GGA-PBEsol run on aluminum monotelluride (space group Fm-3m, no. 225), on the lattice of GaTe finished: density of states N(E) averaged over approximately EF ± 0.2 eV = 0.438 states/eV per atom, average Fermi velocity = 9.993 10⁵ m/s
GGA-PBEsol run on Cu2InBTe2Se2 (space group P1) (remark: without LO-TO splitting) finished: highest-frequency Γ mode without LO–TO splitting = 521 cm⁻¹